DFT results

With GGA-PBEsol, we obtain for CsYbI3(0 0 1) (Pnma) (16.6 Å film) an average distance from each atom to its closest neighbor of 3.173 angstrom, a film thickness (nucleus to nucleus) of 15.88 angstrom and a shortest interatomic contact of 2.944 angstrom.
With r²SCAN, we obtain for SrPd2Ge2(1 0 0) (I4/mmm) (4.4 Å film) an average distance from each atom to its closest neighbor of 2.581 angstrom, a film thickness (nucleus to nucleus) of 2.481 angstrom and a shortest interatomic contact of 2.474 angstrom.
Calculations on Co2Se3(0001) (R-3c) (10.3 Å film) with GGA-PBEsol yield an average distance from each atom to its closest neighbor of 2.261 angstrom, a film thickness (nucleus to nucleus) of 8.886 angstrom and a shortest interatomic contact of 2.186 angstrom.
With r²SCAN, we obtain for CaZn2P2(10-11) (P-3m1) (12.3 Å film) an average distance from each atom to its closest neighbor of 2.476 angstrom, a film thickness (nucleus to nucleus) of 12.01 angstrom and a shortest interatomic contact of 2.306 angstrom.
Calculations on the (010) surface of YAsSe (Pnma) (7.7 Å film) with GGA-PBEsol yield an average distance from each atom to its closest neighbor of 2.685 angstrom, a film thickness (nucleus to nucleus) of 6.650 angstrom and a shortest interatomic contact of 2.563 angstrom.
Calculations on the (10-10) surface of LaIr (P63/mmc) (3.8 Å film) with r²SCAN yield an average distance from each atom to its closest neighbor of 2.878 angstrom, a film thickness (nucleus to nucleus) of 2.176 angstrom and a shortest interatomic contact of 2.878 angstrom.
Calculations on a slab model of the (001) surface of VPt3 (about 9 Å thick ({0001} on the underlying hexagonal axes), with Rh for the outermost Pt) with GGA-PBEsol yield an average distance from each atom to its closest neighbor of 2.541 angstrom, a thickness between the outermost atoms of 6.566 angstrom and a distance from a substituted site to the nearest host atom in the film of 2.505 angstrom.
With r²SCAN, we obtain for MgScZr(1 1 0) (I4mm) (11.3 Å film) an average distance from each atom to its closest neighbor of 3.060 angstrom, a film thickness (nucleus to nucleus) of 9.201 angstrom and a shortest interatomic contact of 2.984 angstrom.
With r²SCAN, we obtain for Ta2MnFe(1 1 0) (Fm-3m) (6.4 Å film) an average distance from each atom to its closest neighbor of 2.607 angstrom, a film thickness (nucleus to nucleus) of 4.373 angstrom and a shortest interatomic contact of 2.536 angstrom.
Calculations on MgZrRhZn(1 1 0) (F-43m) (9.1 Å film) with r²SCAN yield an average distance from each atom to its closest neighbor of 2.694 angstrom, a film thickness (nucleus to nucleus) of 7.008 angstrom and a shortest interatomic contact of 2.595 angstrom.
Calculations on Rh5Co(10-10) (P-3m1) (6.9 Å film) with r²SCAN (remark: doubtful) yield an average distance from each atom to its closest neighbor of 2.554 angstrom, a film thickness (nucleus to nucleus) of 6.001 angstrom and a shortest interatomic contact of 2.450 angstrom.
Calculations on the (10-10) surface of TaRuCo (P63/mmc) (10.9 Å film) with GGA-PBEsol yield an average distance from each atom to its closest neighbor of 2.434 angstrom, a film thickness (nucleus to nucleus) of 9.588 angstrom and a shortest interatomic contact of 2.257 angstrom.
With GGA-PBEsol, we obtain for a slab model of the (101) surface of MgTi2Ir2 (about 11 Å thick (on the ordered crystal's own axes), with Ru for the outermost Ir) an average distance from each atom to its closest neighbor of 2.556 angstrom, a thickness between the outermost atoms of 9.975 angstrom and a distance from a substituted site to the nearest host atom in the film of 2.314 angstrom.
Calculations on the (101) surface of Ca2Rh (I4/mcm) (11.5 Å film) with r²SCAN yield an average distance from each atom to its closest neighbor of 2.836 angstrom, a film thickness (nucleus to nucleus) of 10.08 angstrom and a shortest interatomic contact of 2.686 angstrom.
Calculations on Pd7CuP2(1 0 0) (I4/mmm) (7.8 Å film) with r²SCAN yield an average distance from each atom to its closest neighbor of 2.407 angstrom, a film thickness (nucleus to nucleus) of 5.901 angstrom and a shortest interatomic contact of 2.299 angstrom.
Calculations on V3Mn(1 1 0) (Fm-3m) (6.1 Å film) with r²SCAN yield an average distance from each atom to its closest neighbor of 2.463 angstrom, a film thickness (nucleus to nucleus) of 4.267 angstrom and a shortest interatomic contact of 2.399 angstrom.